DFT results

At the PBEsol+U level, Zn3S2Se (#156) (at 3 gigapascals) shows a volume of 19 A^3/atom.